Computed values

We ran HSE06 on Mo on Al's site in AlSb (F-43m) (remark: spin-orbit coupling matters here, and is left out; less sure for a partly filled d or f shell) and found that its charge-state transition level (+/0) referenced to the VBM is 0.61 eV, its charge-state transition level (+/0) under the CBM is 1.15 eV, its charge-state transition level (0/-) referenced to the VBM is 1.10 eV and its charge-state transition level (0/-) under the CBM is 0.66 eV.
We ran HSE06 on Ga on Si's site next to interstitial H in α-quartz SiO2 (P3221) (net spin 1 μB at charge +1 and 0 μB at charge 0) and found that its charge-state transition level (+/0) referenced to the VBM is 0.23 eV and its charge-state transition level (+/0) under the CBM is 7.59 eV.
We ran r2SCAN+rVV10+SOC on Au adatom on freestanding monolayer 1T-SnS2 (remark: such values missed their lab check) and found that its charge-state transition level (2+/+) referenced to the VBM is -0.81 eV, its charge-state transition level (2+/+) under the CBM is 2.77 eV, its ε(+2/+1) − E_vac is -7.92 eV, its charge-state transition level (+/0) referenced to the VBM is 1.40 eV, its charge-state transition level (+/0) under the CBM is 0.55 eV and its ε(+1/0) − E_vac is -5.71 eV.
When Rh on Si's site in beta-Si3N4 (P63/m) (net spin 3 μB at charge -2 and 2 μB at charge -3, in a metastable form at charge -3) is calculated with HSE06 (remark: one charge is never the lowest (negative U)), the charge-state transition level (2-/3-) referenced to the VBM is 4.89 eV and the charge-state transition level (2-/3-) under the CBM is 0.88 eV.
Experimentally, SiC (4H, P63mc) has a defect level above the valence band of 0.35 eV (for B, acceptor, shallow level). We ran DD-r2SCAN on B_C in 4H-SiC (P6_3mc) (ground-state configuration in each charge state) (remark: not checked against measurements) and found that its charge-state transition level (0/-) referenced to the VBM is 0.83 eV, its rate of change with pressure of E_T − E_V for the (0/-1) level is 3 meV/GPa and its d[E_C − ε(0/-1)]/dP is 0 meV/GPa.
We ran r²SCAN on the C_O–C_O complex in HfO2 (Pca2_1) (ground-state configuration in each charge state) (remark: not checked against measurements) and found that its charge-state transition level (+/0) referenced to the VBM is 2.70 eV, its rate of change with pressure of E_T − E_V for the (+1/0) level is -3 meV/GPa and its d[E_C − ε(+1/0)]/dP is 15 meV/GPa.
When K_Ga in GaAs is calculated with DD-RSH-CAM (remark: spin-orbit coupling matters here, and is left out; a charge may not be stable), the charge-state transition level (-/2-) referenced to the VBM is 0.80 eV and the charge-state transition level (-/2-) under the CBM is 0.77 eV.
When interstitial Zn in zinc-blende AlAs (F-43m) is calculated with HSE06 (remark: a lower state may be missing; this method missed its lab check), the charge-state transition level (2+/0) referenced to the VBM is 1.32 eV and the charge-state transition level (2+/0) under the CBM is 0.77 eV.
We ran G₀W₀@r2SCAN + r2SCAN relaxation energies on interstitial F in B-Ta2O5 (C2/c) (remark: a lower state may be missing; the guest may have taken a host atom's site; the host's gap is unsure; the carriers probably lie mostly on the host's atoms; not converged with the cell's size; not checked against measurements) and found that its charge-state transition level (3+/2+) referenced to the VBM is 1.46 eV and its charge-state transition level (2+/+) referenced to the VBM is 1.20 eV.
We ran dielectric-dependent range-separated hybrid r2SCAN on W on Hf's site in free-standing monolayer 1T-HfS2 (remark: such values missed their lab check) and found that its charge-state transition level (2+/+) referenced to the VBM is 0.66 eV, its charge-state transition level (2+/+) under the CBM is 2.40 eV, its ε(+2/+1) − E_vac is -6.84 eV, its charge-state transition level (+/0) referenced to the VBM is 1.19 eV, its charge-state transition level (+/0) under the CBM is 1.87 eV and its ε(+1/0) − E_vac is -6.31 eV.
We ran G₀W₀@r2SCAN + r2SCAN relaxation energies on Si_O in Dy2O3 (Ia-3) (remark: an unsure finite-size correction; a charge may not be stable; the host's gap may be too narrow; the carriers probably lie mostly on the host's atoms; not converged with the cell's size; not checked against measurements; 4f levels left out) and found that its charge-state transition level (5+/4+) referenced to the VBM is 2.08 eV.
When S_i within the layer of freestanding monolayer WS2 (2H phase) under a biaxial compressive strain of 2% is calculated with r2SCAN+rVV10+SOC (remark: the same atoms are lower as another defect; such values missed their lab check), the charge-state transition level (0/-) referenced to the VBM is 1.68 eV, the charge-state transition level (0/-) under the CBM is 0.09 eV and the ε(0/-1) − E_vac is -3.98 eV.
We ran rev-vdW-DF2 on Ti adatom (on Se face) on free-standing Janus 2H-MoSSe monolayer (remark: such values missed their lab check) and found that its charge-state transition level (2+/+) referenced to the VBM is -0.27 eV, its charge-state transition level (2+/+) under the CBM is 1.88 eV and its ε(+2/+1) − E_vac is -6.13 eV.
When Er_W in 2H-WSe2 (P6_3/mmc) is calculated with r2SCAN+rVV10 with HSE06 band edges (remark: a charge may not be stable; this method missed its lab check; 4f levels left out), the charge-state transition level (2-/3-) referenced to the VBM is 1.37 eV and the charge-state transition level (2-/3-) under the CBM is 0.13 eV.
We ran HSE06 on Se_O in monoclinic ZrO2 (substitutional on Wyckoff letter e (multiplicity 4), CN(Zr) = 3, CN(O) = 1, overall mean neighbour distance 2.21 Å) (remark: the host's gap may be too narrow) and found that its charge-state transition level (4+/2+) referenced to the VBM is 1.78 eV, its charge-state transition level (4+/2+) under the CBM is 3.49 eV, its charge-state transition level (2+/0) referenced to the VBM is 2.41 eV and its charge-state transition level (2+/0) under the CBM is 2.85 eV.
When H_O in ferroelectric LiNbO3 (R3c) is calculated with r2SCAN with HSE06 band edges (remark: the host's gap is unsure; this method missed its lab check), the charge-state transition level (3+/+) referenced to the VBM is 3.04 eV and the charge-state transition level (3+/+) under the CBM is 2.00 eV.